Simulation summary

1. ordered Cd0.2Zn0.8Se (R3m), -0.75% (0001) biaxial strain: r²SCAN energy difference ΔE with respect to the unstrained lattice 0.998 meV atom⁻¹, mean in-plane stress σ∥ (positive = tensile) -0.904 GPa
2. Ba2ZnSeO6 (Fm-3m), +1.2% (001) biaxial strain: GGA-PBEsol energy difference ΔE with respect to the unstrained lattice 1.180 meV atom⁻¹, mean in-plane stress σ∥ (positive = tensile) 1.200 GPa
3. B3N2As (I-4m2), uniaxial strain ∥ [110]: +2.25%, transverse dimensions constant: GGA-PBEsol energy difference ΔE with respect to the unstrained lattice 6.014 meV atom⁻¹, σ_uniaxial (tensile > 0) 10.76 GPa
4. Li3Ti3Ir3SnSi2 (Imm2), +2.25% (100) biaxial strain: rev-vdW-DF2 energy difference ΔE with respect to the unstrained lattice 13.47 meV atom⁻¹, mean in-plane stress σ∥ (positive = tensile) 6.658 GPa
5. HgBe3S2Se2 (Pmm2), -0.8% (001) biaxial strain: LAK energy difference ΔE with respect to the unstrained lattice 0.953 meV atom⁻¹, mean in-plane stress σ∥ (positive = tensile) -0.997 GPa
6. Ruddlesden–Popper Sr4Ti3O10, -0.5% (001) biaxial strain: AM05 energy difference ΔE with respect to the unstrained lattice 0.747 meV atom⁻¹, mean in-plane stress σ∥ (positive = tensile) -1.646 GPa
7. cinnabar-type mercuric selenide (P3221), +1.5% (11-20) biaxial strain: rVV10 energy difference ΔE with respect to the unstrained lattice 1.948 meV atom⁻¹, mean in-plane stress σ∥ (positive = tensile) 0.734 GPa
8. Bi3SbSe2Te4 (R3m), uniaxial strain ∥ [1-100]: +1.5%, transverse dimensions constant: r2SCAN+D3(BJ) energy difference ΔE with respect to the unstrained lattice 1.674 meV atom⁻¹, σ_uniaxial (tensile > 0) 1.100 GPa
9. BaScGeF (P4/nmm), +1% biaxial strain in the (110) plane: GGA-PBEsol energy difference ΔE with respect to the unstrained lattice 1.247 meV atom⁻¹, mean in-plane stress σ∥ (positive = tensile) 0.807 GPa
10. Ca4AsP11 (P1), -1% biaxial strain in the (100) plane: r²SCAN energy difference ΔE with respect to the unstrained lattice 1.072 meV atom⁻¹, mean in-plane stress σ∥ (positive = tensile) -0.768 GPa
11. K2Li2PtO4 (C2/m), uniaxially strained by -0.5% along [001]: GGA-PBEsol energy difference ΔE with respect to the unstrained lattice 0.088 meV atom⁻¹, σ_uniaxial (tensile > 0) -0.455 GPa
12. zinc-blende BP (F-43m), -3% biaxial strain in the (110) plane, other dimensions held: r²SCAN energy difference ΔE with respect to the unstrained lattice 32.71 meV atom⁻¹, mean in-plane stress σ∥ (positive = tensile) -15.73 GPa
13. LaNbO4 (lanthanum niobate) (I41/a), +0.8% (001) biaxial strain: WC energy difference ΔE with respect to the unstrained lattice 1.365 meV atom⁻¹, mean in-plane stress σ∥ (positive = tensile) 1.987 GPa
14. Al7As2Sb5 (R3m), uniaxially strained by -2% along [11-20]: r²SCAN energy difference ΔE with respect to the unstrained lattice 3.253 meV atom⁻¹, σ_uniaxial (tensile > 0) -1.911 GPa
15. Cs2SnHgBr6 (R-3), +3.6% biaxial strain in (0001), no Poisson relaxation: MACE-MPA-0+D3(BJ) (machine-learned potential) (remark: doubtful) energy difference ΔE with respect to the unstrained lattice 15.51 meV atom⁻¹, mean in-plane stress σ∥ (positive = tensile) 1.690 GPa
16. PbSnSe2 (P4/mmm), +1.6% biaxial strain in (001), no Poisson relaxation: r²SCAN energy difference ΔE with respect to the unstrained lattice 6.139 meV atom⁻¹, mean in-plane stress σ∥ (positive = tensile) 2.057 GPa
17. Pb2Sn2S3Se (R-3m), -1.5% uniaxial strain along [0001]: r2SCAN+rVV10 energy difference ΔE with respect to the unstrained lattice 0.956 meV atom⁻¹, σ_uniaxial (tensile > 0) -0.782 GPa
18. ZnIn2TiO6 (R3), uniaxially strained by -4.5% along [0001]: r²SCAN energy difference ΔE with respect to the unstrained lattice 11.93 meV atom⁻¹, σ_uniaxial (tensile > 0) -7.457 GPa
19. BNbO4 (F-43m), +1% (001) biaxial strain: GGA-PBEsol energy difference ΔE with respect to the unstrained lattice 1.318 meV atom⁻¹, mean in-plane stress σ∥ (positive = tensile) 1.155 GPa
20. AlSiP (P3m1), -4.5% biaxial strain in (0001), no Poisson relaxation: r²SCAN energy difference ΔE with respect to the unstrained lattice 65.37 meV atom⁻¹, mean in-plane stress σ∥ (positive = tensile) -12.41 GPa
21. 3R-silver aluminum oxide, +0.5% (0001) biaxial strain: GGA-PBEsol energy difference ΔE with respect to the unstrained lattice 0.476 meV atom⁻¹, mean in-plane stress σ∥ (positive = tensile) 1.805 GPa
22. ordered Ga0.25Al0.75As0.75Sb0.25 (Cm), -1% (100) biaxial strain: r²SCAN energy difference ΔE with respect to the unstrained lattice 2.465 meV atom⁻¹, mean in-plane stress σ∥ (positive = tensile) -1.648 GPa
23. Ba2Zn2AsSbF2 (P4mm), -1.5% uniaxial strain along [100], other dimensions held: PET-MAD-S 1.6 (machine-learned potential) energy difference ΔE with respect to the unstrained lattice 1.631 meV atom⁻¹, σ_uniaxial (tensile > 0) -1.553 GPa
24. Hf4RhZn (P4/mmm), +3% biaxial strain in the (001) plane, other dimensions held: MACE-MPA-0 (machine-learned potential) energy difference ΔE with respect to the unstrained lattice 32.00 meV atom⁻¹, mean in-plane stress σ∥ (positive = tensile) 8.289 GPa
25. MgCdS2 (P3m1), -1% uniaxial strain along [1-100]: GGA-PBEsol energy difference ΔE with respect to the unstrained lattice 0.372 meV atom⁻¹, σ_uniaxial (tensile > 0) -0.482 GPa
26. Ta8AlGaGe2 (P422), -1.2% biaxial strain in the (001) plane: PET-OMAD-S (machine-learned potential) energy difference ΔE with respect to the unstrained lattice 4.800 meV atom⁻¹, mean in-plane stress σ∥ (positive = tensile) -3.916 GPa
27. Ba2SrH3O3Br3 (R3), uniaxially strained by +1% along [11-20]: optB88-vdW energy difference ΔE with respect to the unstrained lattice 0.243 meV atom⁻¹, σ_uniaxial (tensile > 0) 0.359 GPa
28. Ba2MgF6 (I4/mmm), -0.75% (001) biaxial strain: GGA-PBEsol energy difference ΔE with respect to the unstrained lattice 0.626 meV atom⁻¹, mean in-plane stress σ∥ (positive = tensile) -0.929 GPa
29. MgO (Fm-3m), +2% uniaxial strain along [001], other dimensions held: GGA-PBEsol energy difference ΔE with respect to the unstrained lattice 3.090 meV atom⁻¹, σ_uniaxial (tensile > 0) 5.159 GPa
30. KLiPdCl6 (P312), -2.4% biaxial strain in the (11-20) plane: mBEEF energy difference ΔE with respect to the unstrained lattice 3.461 meV atom⁻¹, mean in-plane stress σ∥ (positive = tensile) -0.718 GPa
31. Ca2ThS4 (Cmmm), uniaxially strained by -4.5% along [001]: LDA energy difference ΔE with respect to the unstrained lattice 15.79 meV atom⁻¹, σ_uniaxial (tensile > 0) -4.290 GPa
32. Y2In (P63/mmc), uniaxial strain ∥ [1-100]: +2.4%, transverse dimensions constant: PET-OMat-S (machine-learned potential) energy difference ΔE with respect to the unstrained lattice 4.149 meV atom⁻¹, σ_uniaxial (tensile > 0) 1.870 GPa